Simulation summary

When O substituting for N in TaMoN in P4/nmm (1 in 8) is calculated with DFT-PBEsol, the mean density of states in a window of roughly ±0.4 eV centred on E$_F$ is 0.292 states/eV per atom.
We ran DFT-PBEsol on the (11$\bar{2}$0) ferroelectric lithium niobate surface in R3c, No. 161 (7.8 Å film) and found that its EA is 4.21 eV. Measurements on LiNbO3 (R3c) find an electron affinity of 1.5 eV.
When the (001) rutile-type silica surface (4.0 Å film) is calculated with DFT (LDA), the ionisation energy is 7.14 eV. Experimentally, SiO2 (amorphous) has an ionisation energy of 9.4 eV.
We ran DFT-PBEsol on the neutral point defect V$_{\mathrm{Mg}}$ in magnesium zinc oxide MgZnO$_2$ in R$\bar{3}$m, No. 166 (under +2.4% of biaxial strain in the (0001) plane ({111} on the underlying cubic axes), 28-atom cell) and found that its average outward relaxation of the first-neighbor shell around the defect is 0.193 angstrom and its largest atomic shift in the host crystal is 0.196 angstrom.